Computed values

| formula | case | method | remark | ⟨M–O⟩ bond length of 4-coordinated O at the lower-vacuum-level termination [Å] | average Bader charge QB of oxygen with 4 neighbouring cations at the face where the vacuum level is lower [e] |
|---|---|---|---|---|---|
| slab model of the monoclinic Hf0.5Zr0.5O2 (010) surface (P21/c, free-standing, 6 cation layers) | Hf and Zr ordered in alternating planes, 1 × (O → 2 Cl) per face per 27 Å² surface cell | r2SCAN+rVV10 | not checked against measurements | 2.21 | -1.35 |